DFT results

compound & space group & functional & bulk modulus K [GPa] \\
\hline
RbCd$_4$As$_3$ & R$\bar{3}$m & r2SCAN+rVV10 & 42 \\